Rh5Sn (space group C2/m) | r²SCAN | CIELAB lightness L* 87 | CIE 1976 a* coordinate 1 | b* 3 | CIELAB chroma 3
CaTiPt (space group P4/nmm) | r²SCAN | CIELAB lightness L* 71 | CIE 1976 a* coordinate 6 | b* 10 | CIELAB chroma 12
Sc2Rh5AlB2 (space group P4/mbm) | r²SCAN | CIELAB lightness L* 75 | CIE 1976 a* coordinate -1 | b* 5 | CIELAB chroma 5
La2Mg4NiPd (space group Amm2, orthorhombic) | r²SCAN | CIELAB lightness L* 84 | CIE 1976 a* coordinate -2 | b* 5 | CIELAB chroma 5
Ni4Pt5Zn (space group P4/mmm, tetragonal) | r²SCAN | CIELAB lightness L* 84 | CIE 1976 a* coordinate 1 | b* 1 | CIELAB chroma 2
Ba2Au3In4Sn (space group P-4m2, tetragonal) | r²SCAN | CIELAB lightness L* 79 | CIE 1976 a* coordinate 3 | b* 3 | CIELAB chroma 4
HfZr2TaN4 (space group P2/m) | r²SCAN | CIELAB lightness L* 96 | CIE 1976 a* coordinate -1 | b* 6 | CIELAB chroma 6
CaZnSn (space group P63/mmc) | r²SCAN | CIELAB lightness L* 82 | CIE 1976 a* coordinate -1 | b* 11 | CIELAB chroma 11
Na2PtBr5 (space group Cmcm) | r2SCAN+rVV10 | CIELAB lightness L* 62 | CIE 1976 a* coordinate 2 | b* 22 | CIELAB chroma 22
Li3WRh4 (space group I4/mmm, tetragonal) | r²SCAN | CIELAB lightness L* 83 | CIE 1976 a* coordinate 1 | b* 2 | CIELAB chroma 3
Sc3ZnO (space group Cmcm, orthorhombic) | r²SCAN | CIELAB lightness L* 74 | CIE 1976 a* coordinate -2 | b* 9 | CIELAB chroma 9
Zr2Rh (space group I4/mmm) | r²SCAN | CIELAB lightness L* 81 | CIE 1976 a* coordinate 0.00 | b* 3 | CIELAB chroma 3
YZrAl4 (space group F-43m) | r²SCAN | CIELAB lightness L* 82 | CIE 1976 a* coordinate 0.00 | b* 4 | CIELAB chroma 4
NiB4 (space group Cm) | r²SCAN | CIELAB lightness L* 66 | CIE 1976 a* coordinate -1 | b* 0.00 | CIELAB chroma 1
La3Ni2Ir7 (space group R-3m, rhombohedral) | r²SCAN | CIELAB lightness L* 84 | CIE 1976 a* coordinate 1 | b* 6 | CIELAB chroma 6
ErPdGa (space group Pnma, orthorhombic) | r²SCAN | CIELAB lightness L* 79 | CIE 1976 a* coordinate 3 | b* 12 | CIELAB chroma 13